Simulation summary

r2SCAN+rVV10 predicts that a neutral Sn interstitial in SnGe4SeTe4 in Cm (30-atom cell) has a maximum host-atom displacement of 1.764 Å.